H interstitial defect in amorphous InGaZnO4, averaged over O sites coordinated by 3 Ga / DFT (r2SCAN) (remark: a learned potential made the glass; not checked against measurements) / energy relative to the average O site (charge +1): 0.35 eV
interstitial H in a non-crystalline In-Ga-Zn mixed oxide (In:Ga:Zn = 5:1:6 by moles of metal), averaged over O sites coordinated by 3 In / DFT (r2SCAN) (remark: a learned potential made the glass; not checked against measurements) / energy relative to the average O site (charge +1): -0.24 eV